First-principles data

Within r2SCAN+rVV10 with HSE06 band edges, a bilayer with BiOCl on top of SiH is found to have an electron barrier from the lower sheet into the upper of -2.03 eV.
Within r2SCAN+rVV10 with HSE06 band edges, F-43m SiC(110) on I4/mcm Ba3SiO5(112) is found to have a valence offset (film less substrate) of -1.12 eV and a conduction offset (film less substrate) of -3.84 eV.
Within r2SCAN+rVV10, Fm-3m NbN(100) on Cc Cu2GeSe3(010) (remark: this method failed a lab check: work of separation) is found to have a work of separation of 1.31 J/m².
P63/mmc MoS2(0001) on Pnma Sr2Sn(101) was studied in r2SCAN+rVV10, where its work of separation equals 0.911 J/m², its shortest distance across equals 2.91 Å and its interface dipole equals 1.83 eV.
Within HSE06 + SOC, the interface of AlSb with AlSb0.8125As0.1875 (substrate: In0.3125Ga0.6875Sb(001)) is found to have an electron barrier from the first layer into the second of -0.186 eV, a hole barrier from the first layer into the second of 0.00829 eV, a computed first layer's gap of 1.41 eV and a computed second layer's gap of 1.23 eV.
Pnma Ir3Si4(100) on Fm-3m TiC(100) was studied in r2SCAN+rVV10, where its work of separation equals 3.03 J/m², its shortest distance across equals 1.78 Å and its contact potential equals -0.179 eV.
Cmcm ScSi(010) on Fm-3m CaF2(110) was studied in r2SCAN+rVV10 (remark: this method failed a lab check: work of separation), where its work of separation equals 1.28 J/m².
Within r2SCAN+rVV10, F-43m GaAs(110) on P63mc InN(11-20) is found to have a work of separation of 1.12 J/m², a shortest distance across of 1.90 Å and an interface dipole of -0.0202 eV.
I4/mcm Hf2Si(001) on Fm-3m Cu(100) was studied in r2SCAN+rVV10, where its work of separation equals 3.67 J/m², its shortest distance across equals 2.59 Å and its contact potential equals -0.156 eV.
Pm-3n Mo3Ga(110) on I-42d CuAlSe2(101) was studied in r2SCAN+rVV10, where its shortest distance across equals 2.49 Å and its interface dipole equals -0.805 eV.
Within r2SCAN+rVV10, P-4m2 CdZnTe2(100) [zincblende (110)] on Fmmm Cs2P3(111) is found to have a work of separation of 0.394 J/m², a shortest distance across of 2.67 Å and an interface dipole of 2.06 eV.
Im-3m W(110) on R-3m CaCN2(01-12) was studied in r2SCAN+rVV10, where its shortest distance across equals 2.24 Å and its interface dipole equals 2.62 eV.
Im-3m Nb(110) on P-4m2 CdZnTe2(100) [zincblende (110)] was studied in r2SCAN+rVV10 (remark: this method failed a lab check: work of separation), where its work of separation equals 1.90 J/m².
Within r2SCAN+rVV10, P42/mnm TiO2(100) on P42/mnm MnO2(100) is found to have a work of separation of 3.00 J/m², a shortest distance across of 1.89 Å and an interface dipole of -0.189 eV.
Within r2SCAN+rVV10, P42/nmc HfO2(001) on Fm-3m BaO(100) is found to have a work of separation of 0.377 J/m², a shortest distance across of 2.89 Å and an interface dipole of 0.553 eV.
Pnma BiF3(100) on F-43m InP(111)B was studied in r2SCAN+rVV10 with HSE06 band edges, where its valence offset (film less substrate) equals -3.85 eV.